DFT results

amorphous InGaZnO4 quenched at 270 K/ps, O atom (bonded to 1 In and 2 Zn; to 1 In, 1 Ga and 2 Zn without the defect; 2.90 Å from the defect) at an O vacancy (charge 0; the missing O was bonded to 1 In, 1 Ga and 1 Zn; nearest metals Ga at 1.6 Å, In at 2.4 Å, Zn at 2.5 Å, Zn at 2.8 Å and In at 3.0 Å)
functional: r2SCAN meta-GGA
remark: not checked against measurements; a learned potential made the glass; it may ionize in a larger cell; with the core hole its sign may differ
ΔEB(O 1s, initial state) with respect to the pristine-film O average: -0.17 eV
ΔEB(O 1s, initial state) with respect to the same site in the defect-free cell: -0.04 eV